Relaxed structures from a DFT study of Ga on Si's site near the interface of SiO2 on the polar faces of Al0.25Ga0.75N

They can include metastable forms and reference structures, such as a clean host or a free molecule. Learned potentials proposed many of the starting structures, and made any amorphous part.

A periodic cell (Al40Ga119H12N150O146Si65, charge +1), relaxed in HSE06:
532
Lattice="11.0371 11.4701 0 -11.9201 11.4701 0 0.8757 -0.6175 24.9292" pbc="T T T"
N -2.989 7.17 0.512
N 2.312 8.828 0.459
N -3.425 18.645 0.487
N 1.857 20.304 0.453
N -6.857 11.062 0.605
N 4.628 11.06 0.607
N -2.072 4.154 0.703
N 3.296 5.713 0.744
N 0.164 6.443 0.729
N -6.063 7.931 0.7
N 5.424 7.928 0.708
N -2.517 15.624 0.692
N 2.851 17.18 0.729
N -0.279 17.91 0.717
N -5.682 16.361 0.756
N 5.796 16.356 0.753
N -1.103 1.131 0.945
N 1.039 3.395 0.87
N -0.714 9.561 0.855
N -3.693 10.32 0.871
N 7.789 10.317 0.862
N -10.034 11.887 0.885
N 1.454 11.88 0.868
N -1.546 12.598 0.938
N -4.699 13.376 0.878
N 6.788 13.371 0.881
N 0.596 14.858 0.852
N -1.16 21.033 0.855
N -7.784 14.166 0.967
N 3.696 14.154 0.954
Ga -1.182 7.71 1.243
Ga -7.388 9.299 1.222
Ga 4.098 9.296 1.228
Ga -3.892 16.876 1.25
Ga -1.624 19.181 1.231
Ga -3.452 5.399 1.259
Ga 1.926 7.032 1.281
Ga -4.263 8.509 1.314
Ga 7.224 8.507 1.311
Al -10.421 10.066 1.284
Al 1.066 10.058 1.278
Ga -8.172 12.321 1.325
Ga 3.31 12.312 1.326
Ga -0.764 16.163 1.339
Ga 1.481 18.501 1.268
Ga -2.461 2.392 1.416
Ga 2.791 3.973 1.447
Ga -0.32 4.697 1.354
Al 5.021 6.17 1.391
Al -1.986 10.851 1.443
Al 9.493 10.854 1.445
Ga -5.128 11.556 1.356
Ga 6.358 11.552 1.359
Ga -2.907 13.86 1.404
Ga 2.35 15.436 1.424
Al 4.577 17.639 1.377
Al 0.596 1.657 1.469
Al 0.157 13.118 1.451
Ga -6.011 14.644 1.514
Ga 5.469 14.636 1.502
N -3.436 5.452 3.249
N -1.196 7.725 3.225
N -7.367 9.234 3.224
N 4.116 9.231 3.241
N 1.113 9.984 3.21
N -3.883 16.925 3.245
N -1.639 19.195 3.212
N 0.671 21.461 3.203
N 0.637 1.656 3.333
N -0.298 4.698 3.301
N 5.011 6.226 3.294
N 1.982 7.022 3.277
N -4.316 8.486 3.262
N 7.166 8.488 3.265
N -2.026 10.795 3.318
N 9.455 10.801 3.319
N -5.144 11.567 3.307
N 6.342 11.562 3.313
N -8.187 12.338 3.299
N 3.293 12.326 3.301
N 0.195 13.114 3.319
N -2.943 13.88 3.348
N -0.745 16.163 3.285
N 4.57 17.692 3.278
N 1.538 18.489 3.256
N 2.815 4.009 3.381
N 8.542 13.884 3.361
N -6.009 14.686 3.427
N 5.474 14.678 3.416
N 2.374 15.47 3.359
Ga -1.142 1.132 3.927
Ga -2.075 4.22 3.929
Al 3.272 5.758 3.927
Ga 0.176 6.488 3.881
Ga -2.961 7.227 3.89
Al -6.053 7.993 3.86
Al 5.434 7.991 3.875
Al 2.395 8.765 3.892
Ga -0.688 9.504 3.862
Ga -3.82 10.279 3.904
Ga 7.672 10.276 3.913
Ga -6.903 11.028 3.918
Ga 4.586 11.023 3.922
Ga -9.961 11.806 3.877
Ga 1.514 11.8 3.873
Ga -1.591 12.601 3.913
Ga 3.687 14.132 3.942
Ga 0.595 14.911 3.934
Ga -2.524 15.685 3.915
Al -5.596 16.456 3.93
Al 5.884 16.451 3.914
Al 2.827 17.225 3.9
Ga -0.268 17.955 3.863
Ga -3.397 18.696 3.889
Al 1.95 20.235 3.88
Ga -1.124 20.975 3.854
Ga 1.041 3.448 3.962
Ga -4.708 13.351 3.965
Ga 6.778 13.35 3.965
Ga -7.794 14.136 3.963
N 3.246 5.776 5.838
N -2.946 7.256 5.844
N -6.058 8.035 5.772
N 5.429 8.034 5.796
N 2.419 8.755 5.845
N -0.694 9.52 5.822
N -9.97 11.825 5.824
N 1.504 11.814 5.832
N -1.596 12.596 5.849
N -5.594 16.463 5.831
N 5.894 16.452 5.81
N 2.802 17.233 5.804
N -0.239 17.928 5.839
N -3.38 18.724 5.845
N 1.974 20.219 5.808
N -1.123 20.992 5.802
N 1.013 3.465 5.897
N -2.016 4.234 5.879
N 0.207 6.466 5.862
N -3.859 10.319 5.862
N 7.643 10.316 5.875
N -6.879 11.023 5.884
N 4.615 11.015 5.899
N 9.898 12.6 5.865
N -4.727 13.324 5.9
N 6.766 13.322 5.904
N -7.803 14.141 5.906
N 3.683 14.128 5.884
N 0.563 14.921 5.866
N -2.471 15.693 5.863
Al 1.94 6.991 6.432
Al -7.327 9.267 6.441
Ga 1.058 10.044 6.446
Ga -2.055 10.798 6.413
Ga 9.459 10.793 6.425
Ga -2.937 13.879 6.439
Ga 8.56 13.886 6.441
Ga 2.347 15.44 6.438
Al -0.727 16.176 6.434
Al 1.501 18.463 6.408
Ga -1.593 19.222 6.437
Ga 0.634 21.517 6.447
Ga 0.639 1.641 6.471
Ga 2.793 3.984 6.489
Al -0.275 4.716 6.469
Ga -3.39 5.474 6.504
Ga 5.018 6.263 6.538
Ga -1.167 7.74 6.452
Ga -4.299 8.516 6.479
Ga 7.197 8.511 6.49
Al 4.17 9.264 6.452
Al -5.156 11.572 6.471
Al 6.349 11.568 6.472
Ga -8.214 12.328 6.484
Ga 3.271 12.323 6.465
Ga 0.176 13.106 6.451
Ga -6.017 14.672 6.492
Ga 5.467 14.67 6.472
Ga -3.831 16.941 6.504
Ga 4.579 17.727 6.487
N -2.058 10.791 8.344
N -0.725 16.147 8.318
N 1.512 18.445 8.314
N 0.677 1.607 8.418
N 2.824 3.974 8.434
N -0.262 4.708 8.359
N 1.953 7.004 8.365
N -1.19 7.76 8.397
N -4.337 8.489 8.444
N -7.286 9.247 8.355
N 4.198 9.239 8.409
N -10.383 10.117 8.417
N 9.483 10.787 8.362
N -5.166 11.6 8.366
N 6.353 11.588 8.372
N -8.24 12.385 8.441
N 3.245 12.366 8.422
N 0.212 13.057 8.395
N -2.943 13.866 8.359
N 8.56 13.885 8.362
N -6.046 14.72 8.447
N 5.44 14.709 8.432
N 2.378 15.399 8.374
N -1.606 19.253 8.382
N -3.433 5.452 8.457
N -6.403 6.254 8.483
N 5.062 6.28 8.549
N 7.165 8.486 8.459
N 1.074 10.093 8.482
N -3.874 16.921 8.455
Ga 2.41 8.779 8.815
Ga -1.613 12.586 8.94
Ga 9.896 12.6 8.935
Al 3.689 14.164 8.915
Ga -0.295 17.938 8.917
Ga 1.961 20.245 8.905
Ga -2.036 4.198 9.001
Ga 0.156 6.498 8.996
Ga -0.766 9.538 9.013
Ga -3.839 10.299 8.966
Ga 7.71 10.284 8.95
Ga -6.918 11.06 9.02
Ga 4.585 11.064 9.009
Al 1.527 11.876 9.019
Ga -4.711 13.395 9.014
Ga 6.793 13.404 8.979
Al -7.794 14.177 8.951
Ga 0.599 14.874 9.011
Ga -2.493 15.641 8.992
Ga 2.852 17.163 9.011
Ga -1.106 21.016 9.048
Ga 1.05 3.415 9.058
Ga 3.274 5.736 9.132
Ga -2.963 7.244 9.084
Al -6.05 8.017 9.132
Al -9.946 11.865 9.057
Al -5.589 16.441 9.14
Al 5.893 16.436 9.123
Ga -3.357 18.703 9.064
Al 5.471 8.03 9.21
N -1.621 12.598 10.841
N 9.877 12.63 10.835
N -7.82 14.223 10.788
N 3.659 14.21 10.752
N -0.237 17.949 10.839
N 1.94 20.17 10.844
N -2.014 4.147 10.914
N 0.198 6.55 10.907
N -3.831 10.303 10.879
N 7.786 10.29 10.87
N 4.623 11.107 10.947
N -2.465 15.57 10.898
N 1.001 3.332 11.014
N -2.948 7.244 11.02
N -0.788 9.59 10.975
N -6.958 11.035 11.002
N -9.919 11.885 11.026
N 1.551 11.894 10.967
N -4.665 13.394 10.972
N 6.857 13.423 10.955
N 0.562 14.79 10.958
N 2.787 17.193 10.996
N -3.265 18.668 10.996
N 3.205 5.797 11.117
N -6.134 8.078 11.125
N -5.587 16.419 11.095
N 5.891 16.406 11.091
N -1.048 21.055 11.052
N 5.504 8.12 11.197
Al 1.472 18.431 11.153
Ga 0.935 10.164 11.419
Ga 6.463 11.625 11.375
Ga 3.39 12.476 11.435
Ga -0.266 4.712 11.533
Ga -2.123 10.865 11.499
Ga 9.507 10.863 11.458
Ga -5.149 11.591 11.508
Ga -8.099 12.495 11.534
Al 0.094 13.043 11.529
Al -2.892 13.848 11.527
Al 8.617 13.887 11.504
Ga -0.71 16.15 11.496
Al 0.546 1.549 11.572
Al 1.841 6.922 11.629
Ga -4.268 8.543 11.638
Ga 7.404 8.488 11.625
Ga -10.269 10.062 11.56
Ga -6.088 14.568 11.577
Ga 5.389 14.566 11.55
Ga 2.317 15.371 11.623
Ga -3.732 16.861 11.636
Ga 2.771 3.901 11.676
Ga -3.304 5.423 11.659
Ga -1.178 7.762 11.731
N 2.127 8.754 11.725
Al -7.519 9.343 11.653
Ga -1.504 19.199 11.722
Ga 5.023 6.252 11.847
Ga 4.542 17.691 11.792
Al 4.764 9.648 12.149
O 3.067 9.293 12.686
O 6.169 10.652 12.969
O -6.879 13.386 13.021
O 4.679 13.413 12.985
O 0.086 0.857 13.134
O -8.751 9.719 13.12
O -0.197 12.358 13.118
H 2.38 15.233 13.143
H 2.813 3.718 13.193
H -0.972 7.933 13.246
O -2.574 13.582 13.208
O 8.787 13.626 13.204
O -0.563 16.589 13.24
H -1.276 19.321 13.239
O -0.044 5.242 13.264
O -4.99 11.347 13.269
O -2.725 5.26 13.36
O 7.74 8.696 13.436
O -3.924 8.878 13.4
O -3.251 16.651 13.355
O 8.831 11.083 13.632
O 4.526 17.511 13.618
O 5.041 5.963 13.651
O -2.399 11.015 13.655
Si -1.61 12.511 13.911
Si 9.713 12.531 13.915
Si 7.439 10.168 13.954
Si -3.972 10.361 13.997
Si -1.357 5.263 14.203
Si -1.866 16.651 14.17
O 2.986 7.262 14.514
O 4.385 9.964 14.641
Si -6.731 13.611 14.647
Si 4.731 13.715 14.597
O 2.791 19.12 14.648
Si -8.471 9.238 14.701
Ga 2.89 8.994 14.792
O -5.617 14.812 14.767
O 5.893 14.856 14.757
Si 4.077 6.144 14.935
O -7.072 9.961 14.987
Si 3.67 17.786 14.956
O 3.254 14.122 15.101
O -1.884 17.963 15.15
O -1.243 3.984 15.18
O 3.096 4.889 15.218
O -1.418 6.546 15.216
O -8.23 13.873 15.209
O -1.777 15.417 15.201
O 2.539 16.636 15.189
O -0.988 1.403 15.447
O 6.828 10.409 15.421
O 5.155 12.401 15.417
O -1.288 12.871 15.445
O -4.517 10.381 15.524
O -6.206 12.392 15.543
O 1.136 3.007 15.682
Si 5.261 10.821 15.705
O 0.688 14.653 15.665
O -9.612 9.524 15.811
Si 2.219 15.168 15.788
Si 2.678 3.48 15.86
O -3.766 5.545 15.869
O 1.636 9.523 15.892
Si -6.046 10.831 15.88
O -4.235 16.989 15.859
Si -0.449 2.86 15.989
Si -0.877 14.364 15.991
Si 6.639 15.511 16.049
Si -4.859 15.476 16.051
Si -3.045 18.072 16.249
O -6.48 6.509 16.339
O 4.931 6.492 16.321
Si -2.59 6.62 16.313
O 8.574 8.204 16.464
O -2.97 8.187 16.59
O -1.04 21.043 16.587
O -0.762 9.651 16.736
O -3.828 14.423 16.716
O 7.676 14.451 16.678
O -6.055 15.665 17.129
O 5.454 15.679 17.14
Si 0.482 20.819 17.139
Si 0.77 9.358 17.225
O 4.717 10.484 17.184
Si 9.428 9.323 17.285
O 2.515 15.219 17.349
O 2.886 3.613 17.434
Si -2.19 9.342 17.433
O -6.485 10.54 17.395
O -0.907 2.967 17.548
O 8.559 10.675 17.523
O -1.344 14.453 17.549
Si 5.498 5.681 17.65
O -3.094 10.658 17.727
Si 5.099 17.166 17.672
O -2.542 17.601 17.712
O -2.068 6.098 17.754
O 0.607 19.367 17.893
Si -2.467 2.895 18.038
O 0.894 7.893 17.963
Si -2.9 14.377 18.056
O -10.141 10.505 18.217
O 1.265 10.491 18.297
O -4.608 6.199 18.502
O 6.83 6.205 18.471
Si 3.024 4.519 18.747
O 4.296 5.526 18.704
Si 2.629 16.017 18.728
O 3.899 17.028 18.732
Si 4.802 10.931 18.756
Si 7.928 11.421 18.84
O 8.324 12.974 18.792
O -2.1 20.334 18.789
O 1.73 5.477 18.917
Si -3.1 5.694 18.935
O -1.753 8.874 18.924
Si -6.604 11.015 18.936
O -3.085 13.013 18.878
O 1.327 16.956 18.94
Si -3.569 17.192 18.895
O -2.949 4.078 19.047
O 6.348 11.283 18.961
O 3.945 12.291 19.005
O -3.393 15.583 19.034
Si -3.559 11.49 19.056
O -7.546 12.335 19.064
Si 1.287 6.996 19.271
O -5.126 11.469 19.337
Si 0.896 18.485 19.251
O 4.333 9.676 19.685
O -7.128 9.729 19.791
Si -10.336 11.035 19.753
Si 1.143 11.028 19.824
O 2.856 14.816 19.768
O 3.26 3.383 19.859
O 2.032 1.095 20.012
O 2.548 7.721 19.977
O 1.616 12.558 20.035
Si 3.096 13.244 20.035
O 2.138 19.2 19.996
Si 9.852 9.798 20.122
O 11.073 10.845 20.141
Si -8.417 13.273 20.083
O 8.528 10.704 20.163
O -3.074 17.911 20.25
O -0.399 18.336 20.238
O -2.621 6.398 20.302
O 0.042 6.817 20.311
Si -1.627 9.803 20.255
O -0.381 10.82 20.285
O -2.904 10.771 20.352
Si -8.289 9.05 20.7
Si 3.202 9.026 20.668
O -9.476 10.142 20.785
O 2.061 10.155 20.82
Si -1.799 18.561 21.013
Si -1.356 7.063 21.071
O -1.976 20.153 21.266
O -1.521 8.65 21.359
O 3.944 13.306 21.405
O -7.595 13.308 21.47
O -6.151 11.197 22.12
O 5.352 11.187 22.095
O -7.881 8.627 22.22
O 3.627 8.592 22.183
O -1.867 17.92 22.53
O -1.42 6.425 22.587
Si -6.685 12.623 22.591
Si 4.814 12.617 22.557
O 5.352 4.202 23.244
O -5.354 8.631 23.177
O 6.125 8.635 23.197
O 4.903 15.652 23.242
O 0.001 4.281 23.307
O 1.56 7.308 23.276
O 6.001 13.406 23.334
O -0.454 15.766 23.294
O 1.09 18.791 23.278
O -1.27 1.915 23.403
O -2.699 4.093 23.412
O 2.758 4.695 23.375
O -4.096 6.243 23.421
O 7.387 6.255 23.412
O -5.491 13.414 23.353
O -1.703 13.387 23.394
O -3.144 15.564 23.4
O 2.312 16.174 23.354
O 1.55 0.876 23.529
Si 2.73 8.356 23.536
Ga -5.461 10.368 23.546
Ga 6.029 10.377 23.541
O 1.107 12.319 23.518
O 4.667 6.614 23.573
O -2.772 8.315 23.617
O 8.725 8.328 23.584
O -1.147 10.33 23.646
O 10.343 10.34 23.643
O -3.718 10.896 23.605
O 7.772 10.904 23.596
O 4.231 18.076 23.557
Si 2.249 19.846 23.557
Ga 1.198 5.567 23.699
Si -2.542 6.728 23.707
O -9.447 9.872 23.691
O 2.079 9.855 23.674
O 3.685 12.157 23.706
Ga -4.906 15.181 23.728
Ga 6.572 15.176 23.721
Ga 0.752 17.042 23.689
Si -2.975 18.212 23.675
Si -1.266 3.459 23.814
O -7.796 12.151 23.75
Si -1.711 14.931 23.804
Ga -0.194 0.586 23.89
Si 4.206 5.075 23.871
Si -5.338 7.232 23.854
Si 6.144 7.232 23.863
Ga -0.639 12.046 23.881
Si 3.762 16.542 23.857
Si -2.617 9.843 24.031
Si 8.872 9.85 24.02
Si 2.301 11.411 24.035
Si -9.194 11.423 24.057
H 1.946 2.762 24.775
H 0.105 9.037 24.764
H -3.864 12.729 24.784
H 7.634 12.721 24.786
H 1.5 14.224 24.758
H -0.341 20.517 24.765
H -6.823 13.585 24.883
H 4.657 13.562 24.869
